DFT results

crystal & space group & case & functional & remark & γ$_{surf}$ [J m-2] & lab value \\
\hline
RuMo & P$\bar{6}$m2, #187 & (11$\bar{2}$0) facet, 5.5 Å film & PBEsol & - & 3.0 & - \\
WC-type NbN & P$\bar{6}$m2, #187 & (11$\bar{2}$0) facet, 5.9 Å film & MACE-MPA-0 (machine-learned potential) & - & 2.4 & - \\
rock-salt ZnO & Fm$\bar{3}$m, #225 & (001) facet, 8.5 Å film & PW91 & doubtful: it includes the strain energy of another functional's geometry & 0.5 & - \\
monoclinic ZrO2 & P21/c & (010) surface, 10.5 Å film & RPBE & doubtful: it includes the strain energy of another functional's geometry & 2.1 & ZrO2 (monoclinic, P21/c): mean surface energy = 1.9 J/m² (surface enthalpy, derived from experimental data) \\
L10 AuCu & P4/mmm & (110) surface, 4.0 Å film & PET-OMAD-S (machine-learned potential) & - & 1.4 & - \\
Ta$_2$AsP & Imm2, #44 & (100) facet, 5.0 Å film & PET-MAD-S 1.6 (machine-learned potential) & - & 2.6 & - \\
alpha-MgH2 & P42/mnm & (100) surface, 20.1 Å film & PBE+D4 & doubtful: it includes the strain energy of another functional's geometry & 0.7 & - \\
Pb2SSe & P4/nmm & (100) surface, 8.6 Å film & r2SCAN & - & 0.3 & - \\
In$_3$P$_2$As & P3m1, #156 & (11$\bar{2}$0) facet, 4.3 Å film & PET-MAD-S 1.6 (machine-learned potential) & - & 0.5 & - \\
RuCuBaAs$_2$ & I$\bar{4}$m2, #119 & (100) facet, 4.1 Å film & PBE & - & 0.7 & - \\
CoVSi & Pnma, #62 & (100) facet, 8.8 Å film & RPBE & doubtful: it includes the strain energy of another functional's geometry & 3.0 & - \\
CuInTe2 & P3m1 & (11-20) surface, 6.6 Å film & PBE & - & 0.2 & - \\
Co$_2$W$_2$BAs & Pmn2$_1$, #31 & (100) facet, 3.4 Å film & MACE-MPA-0 (machine-learned potential) & - & 2.2 & - \\
CsCl-type CoHf & - & (110) facet, 11.0 Å film & PET-OMat-S (machine-learned potential) & not the ground state & 1.5 & - \\
CuPt-ordered AlInP$_2$ & R3m, #160 & (11$\bar{2}$0) facet, 4.0 Å film & LDA & doubtful: it includes the strain energy of another functional's geometry & 0.8 & - \\
wurtzite InSb & P6$_3$mc, #186 & (11$\bar{2}$0) facet, 4.7 Å film & PBE+D3 & - & 0.4 & - \\
Zn$_3$S$_2$Se & Imm2, #44 & (100) facet, 7.7 Å film & PBEsol & - & 0.5 & - \\
Mg$_3$Pd & Pm$\bar{3}$m, #221 & (111) facet, 9.6 Å film & PBEsol & - & 0.9 & - \\
C2Si & P3m1 & (11-20) surface, 4.4 Å film & Tersoff (force field) & - & 1.6 & - \\
Ta$_2$O$_5$ & Cmmm, #65 & (010) facet, 13.1 Å film & PET-MAD-S 1.6 (machine-learned potential) & - & 0.8 & - \\
RuCoAl & I4mm & (100) surface, 7.1 Å film & PBE & doubtful: it includes the strain energy of another functional's geometry & 2.5 & - \\
Al$_4$Li$_9$ & C2/m, #12 & (001) facet, 15.5 Å film & r2SCAN+D3(BJ) & doubtful: it includes the strain energy of another functional's geometry & 0.9 & - \\
MgZn3O4 & Cm & (010) surface, 6.5 Å film & RPBE+D3+U & doubtful: it includes the strain energy of another functional's geometry & 1.4 & - \\
C49 TiSi2 & Cmcm & (001) surface, 3.6 Å film & PBE & doubtful: it includes the strain energy of another functional's geometry & 1.8 & - \\
InSr$_2$SbN$_4$ & C2/m, #12 & (100) facet, 11.6 Å film & WC & doubtful: it includes the strain energy of another functional's geometry & 1.9 & - \\
Ni$_4$ZrAs$_2$ & P4$_2$/mnm, #136 & (001) facet, 7.4 Å film & PBEsol & - & 1.9 & - \\
BiLiMg & F$\bar{4}$3m, #216 & (110) facet, 4.6 Å film & rSCAN & doubtful: it includes the strain energy of another functional's geometry & 0.1 & - \\
VIrO4 & Cmmm & (100) surface, 9.4 Å film & RPBE & doubtful: it includes the strain energy of another functional's geometry & 0.8 & - \\
AlSc$_2$YN$_4$ & Cm, #8 & (010) facet, 7.9 Å film & PET-OMAD-S (machine-learned potential) & - & 2.6 & - \\
MoWTa & Fmm2, #42 & (010) facet, 6.9 Å film & PBE & - & 2.9 & - \\
Al$_3$Pt$_2$ & P$\bar{3}$m1, #164 & (10$\bar{1}$0) facet, 3.6 Å film & PBEsol & - & 2.1 & - \\
Hg$_2$SSe & P3m1, #156 & (11$\bar{2}$0) facet, 6.5 Å film & PET-OMat-S (machine-learned potential) & - & 0.1 & - \\